| Compound | Symmetry | System | Method | Remark | EA [eV] |
|---|---|---|---|---|---|
| CaTiF6 | Fm-3m | (110) surface, 11.6 Å film | BEEF-vdW | - | 5.3 |
| rhombohedral NdCsS2 | R-3m, rhombohedral | (11-20) slab, 6.3 Å film | GGA-PBEsol | - | 3.0 |
| tetragonal Al5Ni2TaTi2 | P4/mbm, tetragonal | (101) slab, 3.6 Å film | r2SCAN meta-GGA | - | 4.1 |
| trigonal HgLiKF6 | P312, trigonal | (11-20) slab, 8.1 Å film | HSE06 hybrid DFT | doubtful: the cells may differ in a second way, such as a distortion that only some of them made, so their differences needn't come from the stated change | 8.1 |
| trigonal Co2CdF6 | P-31m, trigonal | (10-11) slab, 13.2 Å film | GGA-PBEsol | - | 5.1 |
| tetragonal CaSrTe4 | P4/nbm, tetragonal | (100) slab, 3.4 Å film | sX-LDA | - | 4.0 |
| tetragonal PtFeTi2Sb2 | I-42d, tetragonal | (110) slab, 8.5 Å film | r2SCAN+rVV10 | - | 4.2 |
| orthorhombic potassium cyanide | Pmmn, orthorhombic | (001) slab, 21.1 Å film | GGA-PBEsol | - | 2.0 |
| CaK2Br4 | - | film with its surfaces parallel to the (100) planes, about 12 Å thick (on the ordered crystal's own axes), with I for the outermost Br | rev-vdW-DF2 | - | 2.2 |
| tetragonal BeH2 (beryllium hydride) | I-42d, tetragonal | (110) slab, 8.3 Å film | r2SCAN+rVV10 | - | 3.4 |
| TiRbSe2 | - | film with its surfaces parallel to the (001) planes, about 8 Å thick (on the ordered crystal's own axes), with Te for the outermost Se | BLYP | - | 3.8 |
| In2Te3 | R-3c | (10-11) surface, 9.2 Å film | HSEsol | doubtful: this k-mesh is coarse for a metal | 4.9 |
| trigonal Y2GeCl2 | P-3m1, trigonal | two-dimensional crystal, 2 layers | rVV10 | - | 4.3 |
| GaAlNAs | Pmn21 | (100) surface, 3.5 Å film | mBEEF | - | 3.5 |
| rhombohedral SnGe4S2Se3 | R3m, rhombohedral | (11-20) slab, 3.9 Å film | DFT-LDA | - | 4.1 |
| orthorhombic Hg2CdSeTe2 | Cmc21, orthorhombic | (100) slab, 13.5 Å film | HSE06 hybrid DFT | - | 4.3 |